{"formula": "(001)-oriented GeMoO4 surface", "sg": "No. 12", "xc": "r²SCAN", "surface formation energy [J/m2]": 0.90}
{"formula": "(001)-oriented TaW3 surface", "sg": "No. 71", "xc": "r²SCAN+rVV10", "surface formation energy [J/m2]": 3.73}
{"formula": "NaGaTe2", "sg": "I4/mcm", "case": "(100) surface", "xc": "r²SCAN", "surface formation energy [J/m2]": 0.17}
{"formula": "ScAsTe", "sg": "Pnma", "case": "(103) surface", "xc": "r²SCAN", "surface formation energy [J/m2]": 0.61}
{"formula": "(01-12)-oriented Li2Ga7 surface", "sg": "No. 160", "xc": "r²SCAN", "remark": "may be polar", "surface formation energy [J/m2]": 0.87}
{"formula": "(331)-oriented D03 triiron aluminide surface", "xc": "r²SCAN", "surface formation energy [J/m2]": 2.29}
{"formula": "(221)-oriented Sr6Sb3O surface", "sg": "No. 36", "xc": "r²SCAN+rVV10", "surface formation energy [J/m2]": 0.50}
{"formula": "(11-20)-oriented Hf5Sn3C surface", "sg": "No. 193", "xc": "r²SCAN", "surface formation energy [J/m2]": 1.52}
{"formula": "(110)-oriented GaAsS3 surface", "sg": "No. 36", "xc": "r²SCAN+rVV10", "surface formation energy [J/m2]": 0.27}
{"formula": "(10-1)-oriented Sc5O6 surface", "sg": "No. 12", "xc": "r²SCAN", "surface formation energy [J/m2]": 1.12}
{"formula": "(100)-oriented Sr3Ga4O9 surface", "sg": "No. 2", "xc": "r²SCAN", "surface formation energy [J/m2]": 0.73}
{"formula": "(101)-oriented Au8GeS6 surface", "sg": "No. 33", "xc": "r²SCAN", "remark": "perhaps lowered by a distortion", "surface formation energy [J/m2]": 0.32}